Computed values

[SevenNet-l3i5 (machine-learned potential)] LaTiNi2Zn [No. 119]: G_H = 19.60 GPa, Young's modulus E in the Hill approximation = 55.51 GPa, elastic stiffness c11 = 127.5 GPa, elastic stiffness c12 = 111.6 GPa, elastic stiffness c13 = 94.26 GPa, elastic stiffness c33 = 139.4 GPa
[SevenNet-0 (machine-learned potential)] TiNbMn4 [F-43m]: G_H = 29.20 GPa, Young's modulus E in the Hill approximation = 83.51 GPa, elastic stiffness c11 = 239.1 GPa, elastic stiffness c12 = 178.5 GPa, elastic stiffness c44 = 28.48 GPa, Poisson's ratio ν_H in the Hill approximation = 0.430